DFT results

## zinc-blende gallium arsenide, complex of a carbon-for-arsenic substitution and a lithium interstitial defect, charge 0, C3v symmetry, local vibrational mode: the 3rd highest of 4, 2-fold degenerate
RPBE at r²SCAN's lattice results
harmonic wavenumber for a supercell of 64 lattice sites with single-k-point sampling: 410 cm^-1

## MgO (space group Fm-3m), Al on Mg's site next to interstitial H, charge 0, Cs symmetry, local vibrational mode: the 3rd highest of 4
HSE06 at r²SCAN's lattice results
harmonic wavenumber for a supercell of 78 lattice sites with single-k-point sampling: 1496 cm^-1

## diamond-cubic Ge (space group Fd-3m), N on Ge's site next to interstitial O, at the measured lattice, charge +1, Cs symmetry, local vibrational mode: the 4th highest of 5, shared by the defect's O and N
DFT-r2SCAN results
ω_harm: 396 cm^-1
harmonic LVM frequency with the defect's ¹⁶O replaced by ¹⁸O: 392 cm^-1
harmonic frequency ω with nitrogen-15 substituted for the defect's nitrogen-14 atom: 387 cm^-1

## α-cristobalite SiO2(101) with 4.9 single silanols per nm², band of the bend of OH bonded to Si (mixed with the Si-O stretch of OH bonded to Si; motion of the slab's own bonds; the lower in wavenumber of 2 such; one mode per cell) at the reacting site before the step Hf-O-H* + SiMe3(NMe2) → Hf-O-SiMe3* + HNMe2 (earlier: HfCl4 binds at O-H and loses Cl as HCl, then H2O replaces the grafted group's Cl with OH, releasing HCl (three times)), 1.6 nm² cell
DFT-PBEsol results
remark: such values missed their lab check in r2SCAN+rVV10
harmonic vibrational wavenumber ν̃: 990 cm^-1

## bare Mo(110), band of the rock of CH3 bonded to N (the highest in wavenumber of 4 such; one mode per cell) at the reacting site before the step NMe2* → MeN=CH2* + H* (earlier: NMe2 is adsorbed alone), 1.1 nm² cell
DFT-PBEsol results
remark: such values missed their lab check in r2SCAN+rVV10
harmonic vibrational wavenumber ν̃: 1147 cm^-1

## C (space group Fd-3m), Mg on C's site next to interstitial H, charge 0, Cs symmetry, local vibrational mode: the highest of 2, mainly a stretch of C-H
RPBE at r²SCAN's lattice results
remark: may depend on the cell's size and k-points; rough, as the stretch pulls hard on its neighbours
ω_harm: 3351 cm^-1

## hydroxylated monoclinic HfO2(-111), with 2.3 terminal OH and 2.3 bridging OH per nm², band of the C-H stretch of CH3 bonded to Al and Hf (the higher in wavenumber of 2 such; one mode per cell) at the reacting site after the step O-H* + AlMe3 → O-AlMe2* + CH4, 1.3 nm² cell
r²SCAN+rVV10 results
remark: such values missed their lab check in r2SCAN+rVV10; the product may have lower forms
harmonic vibrational wavenumber ν̃: 3004 cm^-1
band position with Morse anharmonic correction: 2875 cm^-1
harmonic frequency with H replaced by D: 2205 cm^-1

## H-terminated Si(110) (apart from the reaction site), band of the Si-H stretch of SiH bonded to Ge and two Si (one mode per cell) at the reacting site after the step SiH3CH3(g) → SiH2CH3* + H* (at two bonded surface atoms (bare Ge and bare Ge)), 1.3 nm² cell
DFT-PBEsol results
remark: the product may have lower forms
harmonic vibrational wavenumber ν̃: 2079 cm^-1

## hydroxylated α-Al2O3(0001), with 15.3 bridging OH per nm², band of the bend of OH bonded to two Al and Ru (mixed with the bend of OH bonded to two Al; the 3rd highest in wavenumber of 3 such; 2 modes per cell) at the reacting site after the step O-H* + RuCp2 → O-Ru(C5H5)* + CpH, 1.4 nm² cell
rev-vdW-DF2 results
remark: such values missed their lab check in r2SCAN+rVV10; the product may have lower forms
harmonic freq. (intensity-weighted avg.): 859 cm^-1

## (0001)-oriented β-Si3N4 with 6.0 NH2 and 6.0 NH surface species per nm², band of the scissor of NH2 bonded to Si (3 modes per cell) at the reacting site before the step N-H* + Ru(EtCp)(dmpd) → N-Ru(EtCp)* + Hdmpd (dmpd = 2,4-dimethylpentadienyl), 1.5 nm² cell
r²SCAN+rVV10 results
remark: such values missed their lab check in r2SCAN+rVV10
harmonic freq. (intensity-weighted avg.): 1531 cm^-1
harmonic frequency with H replaced by D: 1148 cm^-1

## ZnTe (space group F-43m), Al on Zn's site next to P on Te's site, charge 0, C3v symmetry, local vibrational mode: the 2nd highest of 6 found about its light atoms, 2-fold degenerate
PBEsol at r²SCAN's lattice results
remark: the defect has a further local mode, which wasn't calculated; further local modes may be missing
harmonic wavenumber for a supercell of 64 lattice sites with single-k-point sampling: 317 cm^-1

## α-SnO (space group P4/nmm), In on Sn's site next to N on O's site, charge 0, Cs symmetry, local vibrational mode: the highest of 2
HSE06 at r²SCAN's lattice results
remark: its lab check passed, but had no case like this
ω_harm: 577 cm^-1

## zinc-blende InP (space group F-43m), Mg on In's site next to P on In's site, charge 0, C1 symmetry, local vibrational mode: the 3rd highest of 12 found about its light atoms
DFT-r2SCAN results
remark: further local modes may be missing; less sure, as it changed much with one k-point; may lie within the host's longitudinal optical band
ω_harm: 360 cm^-1
harmonic mode frequency ω (defect Mg as ²⁶Mg instead of ²⁴Mg): 359 cm^-1

## bare Ir(111), band of the umbrella of CH3 bonded to Si (3 modes per cell) at the reacting site before the step Cl* + SiMe3* → SiMe3Cl (earlier: SiMe3Cl dissociates at its bond to Cl), 1.0 nm² cell
DFT-PBEsol results
remark: such values missed their lab check in r2SCAN+rVV10
harmonic freq. (intensity-weighted avg.): 1196 cm^-1

## clean Rh(111) surface, band of the up-and-down vibration of H bonded to three Rh (one mode per cell) at the reacting site before the step Me* + H* → CH4 (earlier: CH4 dissociates at a bond to H), 1.0 nm² cell
rev-vdW-DF2 results
remark: such values missed their lab check in r2SCAN+rVV10
harmonic vibrational wavenumber ν̃: 1119 cm^-1

## zincite (zinc oxide), complex of a nitrogen-for-oxygen substitution and a zinc interstitial, charge +1, C1 symmetry, local vibrational mode: the 3rd highest of 3 found about its light atoms, mostly of atoms other than the defect's N, in a phonon gap
DFT-r2SCAN results
remark: its lab check passed, but had no case like this
ω_harm: 285 cm^-1

## amorphous InGaZnO4 with 6.9 OH/nm², band of the Al-O stretch of O bonded to Al and two Zn (one mode per cell) at the reacting site after the step O-AlCl2* + H2O → O-AlCl(OH)* + HCl (earlier: AlCl3 monomer binds at O-H and loses Cl as HCl), 1.2 nm² cell
DFT-PBEsol results
remark: such values missed their lab check in r2SCAN+rVV10; one small patch, and a learned potential made the glass; the product may have lower forms
harmonic vibrational wavenumber ν̃: 793 cm^-1

## 2H-WSe2 (space group P63/mmc), O on Se's site next to interstitial H, 2H polytype, at the measured lattice, charge 0, C3v symmetry, local vibrational mode: the 3rd highest of 4
DFT-PBEsol results
harmonic wavenumber for a supercell of 72 lattice sites with single-k-point sampling: 435 cm^-1

## zinc-blende ZnSe (space group F-43m), In on Zn's site next to Li on Zn's site, charge 0, Cs symmetry, local vibrational mode: the highest of 3
HSE06 at r²SCAN's lattice results
harmonic wavenumber for a supercell of 64 lattice sites with single-k-point sampling: 437 cm^-1

## HZO (space group Pc), complex of a tungsten-for-hafnium substitution and a hydrogen interstitial defect, polar orthorhombic phase, Hf and Zr in alternate (001) planes, charge +1, C1 symmetry, local vibrational mode: the highest of 3, mainly a stretch of O-H
RPBE at r²SCAN's lattice results
ω_harm: 3467 cm^-1

## wurtzite GaN (space group P63mc), Fe on Ga's site next to Si on Ga's site, charge 0, C1 symmetry, local vibrational mode: the 3rd highest of 8, mainly a stretch of N-Si
RPBE at r²SCAN's lattice results
remark: may lie within the host's longitudinal optical band
ω_harm: 760 cm^-1

## clean Cu(111) surface, band of the skeletal bend at C bonded to Mo and O (mixed with the skeletal bend at Mo bonded to five C and four Cu; the 2nd highest in wavenumber of 3 such; 4 modes per cell) at the reacting site after the step Mo(CO)6 → Mo(CO)5* + CO*, 0.9 nm² cell
rev-vdW-DF2 results
remark: such values missed their lab check in r2SCAN+rVV10; the product may have lower forms
harmonic freq. (intensity-weighted avg.): 465 cm^-1

## pristine InAs(110), gain peak (mostly the antisymmetric C-H stretch of CH3 bonded to Si) in the infrared difference spectrum (after less before, reacting groups only, field normal to the surface, 20 cm-1 line width) of the step SiMe3(NMe2) → SiMe3* + NMe2*, 1.6 nm² cell
r²SCAN+rVV10 results
remark: the product may have lower forms
harmonic vibrational wavenumber ν̃: 3079 cm^-1

## O/Ru(0001) at θ = 1/4 ML, hcp hollow sites, (2×2), band of the in-plane vibration of H bonded to three Ru (the lower in wavenumber of 2 such; one mode per cell) at the reacting site after the step RuCp2 → C10H9Ru* + H* (RuCp2 dissociates at a C-H bond of a ring), 1.0 nm² cell
rev-vdW-DF2 results
remark: such values missed their lab check in r2SCAN+rVV10; the product may have lower forms
harmonic vibrational wavenumber ν̃: 658 cm^-1

## bixbyite yttrium oxide, nitrogen-for-oxygen substitution, charge +4, C1 symmetry, local vibrational mode: the highest of 3
PBEsol at r²SCAN's lattice results
remark: its lab check passed, but had no case like this
ω_harm: 1063 cm^-1

## adsorbate-free Si0.5Ge0.5(001)-2×1, band of the bend of SiH bonded to two Ge and Si (2 modes per cell) at the reacting site after the step Si2H6(g) → Si2H5* + H* (at the two atoms of one dimer (bare Si and bare Si)), 2.5 nm² cell
DFT-PBEsol results
remark: the product may have lower forms
harmonic freq. (intensity-weighted avg.): 575 cm^-1

## wurtzite aluminum nitride, complex of a boron-for-aluminum substitution and a hafnium-for-aluminum substitution, charge +1, C1 symmetry, local vibrational mode: the 2nd highest of 2, mostly of atoms other than the defect's B, in a phonon gap
RPBE at r²SCAN's lattice results
remark: its lab check passed, but had no case like this
ω_harm: 589 cm^-1

## boron nitride (space group F-43m), hydrogen interstitial defect, charge 0, C3v symmetry, local vibrational mode: the only one, mainly a stretch of N-H
RPBE at r²SCAN's lattice results
remark: rough, as the stretch pulls hard on its neighbours
harmonic wavenumber for a supercell of 96 lattice sites with single-k-point sampling: 2928 cm^-1

## Ga2O3(010) (β phase, clean surface), band of the Mo-O stretch of O bonded to Mo (one mode per cell) at the reacting site after the step MoO2Cl2 → MoO2Cl* + Cl*, 1.4 nm² cell
r²SCAN+rVV10 results
remark: such values missed their lab check in r2SCAN+rVV10; other bonds also changed, which the equation doesn't show; the product may have lower forms
harmonic vibrational wavenumber ν̃: 1039 cm^-1